DFT results

DFT (LDA) predicts that the (11-20) facet of AgCrSeTe [R3m] (d_slab = 3.8 Å) has a vacuum work function of 4.81 eV.